Computed values

Formula & Symmetry & Theory & Remark & Magnetic moment per atom [Bohr magnetons per atom] \\
\hline
Ta$_{3}$GaN & Cmcm, No. 63 & DFT-r2SCAN & - & 0.0 \\
Sc$_{2}$PtSn & Fm-3m, No. 225 & r2SCAN+rVV10 & - & 0.0 \\
MnRh$_{4}$In$_{3}$ & P4/mmm, No. 123 & DFT-r2SCAN & - & 0.6 \\
RaCaFe4O7 & Cc & r2SCAN+U & - & 0.0 \\
ZnBe$_{2}$Te$_{3}$ & Cc, No. 9 & HSE06+D3 & - & 0.0 \\
HfSbTe & P4/nmm, No. 129 & DFT-r2SCAN & - & 0.0 \\
ordered InSb$_{0.75}$P$_{0.25}$ & P-43m, No. 215 & DFT-HSE06 & - & 0.0 \\
YI$_{2}$Cl & C2/m, No. 12 & r2SCAN+rVV10 & - & 0.0 \\
Ba$_{2}$BeN$_{2}$ & I4/mmm, No. 139 & DFT-r2SCAN & - & 0.0 \\
Ti$_{2}$N$_{2}$F & I4/mmm, No. 139 & DFT-r2SCAN & - & 0.0 \\
sodium hexafluorostannate (Na$_{2}$SnF$_{6}$) & P4$_{2}$/mnm, No. 136 & DFT-r2SCAN & - & 0.0 \\
V$_{4}$SiTe$_{4}$S$_{4}$ & F-43m, No. 216 & DFT-r2SCAN & the magnetic order is undecided & 0.0 \\